Calculated properties

Q: What does r2SCAN give for AcCuMgSe3 [P21/m]?
A: The formation energy is -1.51 eV per atom.